Computed values

- orthorhombic Fe5Al3 [Cmmm], uniaxial strain ∥ [001]: +1.5%, transverse dimensions constant: DFT (PBEsol) magnetization M 0.4 μ_B/atom
- tetragonal NaLi2MoO4 [I-4]: DFT (r2SCAN) magnetization M 0.1 μ_B/atom